Calculated properties

GGA-PBEsol gives Mg3PSb in P3m1, no. 156 (pressure: 4 GPa) a cell length a of 4.267 Å, a lattice parameter c of 6.665 Å, a density ρ of 3.566 g/cm^3, a mean NN distance of 2.645 Å, a shortest bond length from Sb to its first coordination sphere of 2.708 Å and a maximum first-shell bond length around antimony of 2.976 Å. WC predicts that GaP in R-3m, no. 166 (biaxially strained by +1% in the (11-20) plane) has a calculated minimum direct band gap of 1.088 eV. In experiments on unstrained GaP (zincblende, F-43m), the smallest direct gap is 2.78 eV (300 K). GLLB-SC predicts that w-BN in P63mc (-1.6% biaxial strain in the (11-20) plane) has an electron effective mass m* of 0.42 m₀. GGA-PBE predicts that SnVS4 in P2/m, no. 10 (remark: not the ground state) has a total magnetic moment per atom of 0.00 μB/atom. GGA-PBEsol predicts that Zr2SnPbO6 in P4/mmm, no. 123 has a calculated Eg of 1.97 eV. vdW-DF-cx gives alpha-quartz SiO2 in P3121 (-1.5% biaxial strain in the (0001) plane) a lowest q = 0 optical phonon frequency ν_opt (minus sign if imaginary) of 133.4 cm^-1. r²SCAN gives TaTiHf2O8 in P2, no. 3 a total magnetic moment per atom of 0.08 μB/atom. GGA-PBEsol predicts that ZnPbSSe in R3m, no. 160 has an electron effective mass m* of 0.45 m₀.